First-principles data

[DFT (r2SCAN)] Co1 In2 Sn1 (P42/mnm, No. 136): magnetic moment per atom = 0.24 μB per atom